Computed values

V$_{2}$SnC MAX phase
functional: GGA-PBEsol
G: 79 GPa
elastic modulus: 201 GPa

LuRu2Sb (space group Fm-3m)
functional: r²SCAN
G: 98.8 GPa
elastic modulus: 252 GPa

orthorhombic V$_{4}$As$_{3}$ (space group #63), ISPIN = 1
functional: r²SCAN
G: 81.3 GPa
elastic modulus: 210 GPa

cubic Mn$_{3}$NiC (space group #221)
functional: r²SCAN
G: 84 GPa
elastic modulus: 207 GPa

rhombohedral ScInO$_{3}$ (space group #148)
functional: r²SCAN
G: 77 GPa
elastic modulus: 204 GPa

orthorhombic ScPdAs (space group #62)
functional: r²SCAN
G: 60 GPa
elastic modulus: 156 GPa

MgZn3S4 (space group C2)
functional: r²SCAN
G: 42 GPa
elastic modulus: 108 GPa

hexagonal Cd$_{3}$BeCr$_{8}$S$_{16}$ (space group #186)
functional: r²SCAN
G: 37 GPa
elastic modulus: 98 GPa

tetragonal MnGeO$_{4}$ (space group #109)
functional: r²SCAN
G: 140 GPa
elastic modulus: 355 GPa

rhombohedral TiMo$_{6}$Co (space group #166)
functional: r²SCAN
G: 110 GPa
elastic modulus: 287 GPa

rhombohedral W$_{2}$O$_{3}$ (space group #167)
functional: r²SCAN
G: 193 GPa
elastic modulus: 481 GPa

trigonal Ti$_{2}$TaC$_{2}$ (space group #164)
functional: GGA-PBEsol
G: 49 GPa
elastic modulus: 134 GPa

rhombohedral Fe$_{7}$Co$_{8}$Sn (space group #166)
functional: r²SCAN
G: 109 GPa
elastic modulus: 275 GPa

tetragonal Co$_{2}$Ni$_{3}$ (space group #139)
functional: r²SCAN
G: 96 GPa
elastic modulus: 251 GPa
expt.: Co0.4Ni0.6 (alloy, Fm-3m): Young's modulus = 199.07 GPa (film, electrodeposited)

monoclinic CoGe$_{2}$S$_{4}$ (space group #5)
functional: r²SCAN
G: 13 GPa
elastic modulus: 35 GPa

orthorhombic NaCaSb (space group #62)
functional: r²SCAN
G: 11 GPa
elastic modulus: 28 GPa